Simulation summary

DD-PBE0 on HSE06 geometries predicts that Ge on Al's site in α-Al2O3 in R-3c (charge 0, spin 1/2, about C3 symmetry) (remark: this charge is never the stable one) has a net spin on all the Al atoms of 0.01 electrons, a net spin on all the Ge atoms of 0.39 electrons and a net spin on all the O atoms of 0.59 electrons.
PBEsol on HSE06 geometries gives the vacancy-Al pair (Va_{Ga}–Al_{Ga}) in hexagonal gallium nitride (charge -1, spin 1, about C1 symmetry) a net spin on all the Al atoms of 0.00 electrons, a net spin on all the Ga atoms of 0.01 electrons and a net spin on all the N atoms of 1.99 electrons.
HSE06 gives Cl on N's site in wurtzite AlN in P63mc (charge +1, spin 1/2, about Cs symmetry) a net spin on all the Al atoms of 0.64 electrons, a net spin on all the Cl atoms of 0.00 electrons and a net spin on all the N atoms of 0.35 electrons.
PBEsol on HSE06 geometries gives Al at a substitutional site in C (carbon) in Fd-3m, #227 (charge +1, spin 1, about C3v symmetry) (remark: probably depends on the cell's size) a net spin on all the Al atoms of 0.09 electrons and a net spin on all the C atoms of 1.91 electrons.
PBEsol on HSE06 geometries gives Al substituting for La in hexagonal lanthana in P-3m1, #164 (charge +1, spin 1/2, about Cs symmetry) a net spin on all the Al atoms of 0.00 electrons, a net spin on all the La atoms of -0.01 electrons and a net spin on all the O atoms of 1.01 electrons.
r2SCAN on HSE06 geometries gives an Al-vacancy complex (Va_{Si}–Al_{Si}) in silicon-I (charge -1, spin 1, about D3d symmetry) (remark: the ground state is unsure) a net spin on all the Al atoms of 0.01 electrons and a net spin on all the Si atoms of 1.99 electrons.
PBEsol on HSE06 geometries gives Al on Si's site next to interstitial O in β-Si3N4 in P63/m (charge +1, spin 1, about C1 symmetry) a net spin on all the Al atoms of 0.00 electrons, a net spin on all the N atoms of 1.65 electrons, a net spin on all the O atoms of 0.33 electrons and a net spin on all the Si atoms of 0.02 electrons.
DD-PBE0 on HSE06 geometries gives Al on Ti's site in rutile TiO2 in P42/mnm (charge +1, spin 1, about Cs symmetry) a net spin on all the Al atoms of -0.01 electrons, a net spin on all the O atoms of 2.12 electrons and a net spin on all the Ti atoms of -0.11 electrons.
DD-PBE0 on HSE06 geometries gives Al substituting for Si in HfSiO4 (hafnium silicate) in I4_1/amd, #141 (charge +1, spin 1, about C2 symmetry) (remark: a lower, rearranged state exists) a net spin on all the Al atoms of -0.01 electrons, a net spin on all the Hf atoms of -0.04 electrons, a net spin on all the O atoms of 2.05 electrons and a net spin on all the Si atoms of -0.01 electrons.
HSE06 gives Al on Hf's site next to interstitial H in monoclinic HfO2 in P21/c (charge -1, spin 1/2, about C1 symmetry) (remark: this charge is never the stable one) a net spin on all the Al atoms of 0.00 electrons, a net spin on all the H atoms of 0.01 electrons, a net spin on all the Hf atoms of 0.64 electrons and a net spin on all the O atoms of 0.35 electrons.
r2SCAN on HSE06 geometries predicts that Al on Si's site next to interstitial O in 4H-SiC in P63mc (4H polytype, charge 0, spin 1/2, on the quasi-cubic site of Si, about Cs symmetry) has a net spin on all the Al atoms of 0.01 electrons, a net spin on all the C atoms of 0.85 electrons, a net spin on all the O atoms of 0.08 electrons and a net spin on all the Si atoms of 0.06 electrons.